Calculated properties

Rb₃LuSc₂Po₆ (C2/m); HSE06 hybrid DFT; average distance from Sc to its 6 nearest neighbors 3.055 Å; average distance from Lu to its 6 nearest neighbors 3.133 Å
LaAuOS (Cmme), neutral O vacancy, 32-atom cell; HSE03; calculated largest spacing between adjacent energy levels near the Fermi level 0.560 eV; calculated E_LUMO − E_HOMO 0.000 eV; highest spin moment of any atom 0.025 μ_B
ordered MgHf₀.₅Ti₁.₅O₅ (Cm), neutral vacant Ti site (VTi) (site 3 of 3), 48-atom cell, from the pure elements; MACE-MPA-0 (machine-learned potential); formation energy E_f 11.95 eV
W₆Co₃NiAl₆ (P6̄); HSE06 hybrid DFT; calculated band-gap energy 0.00 eV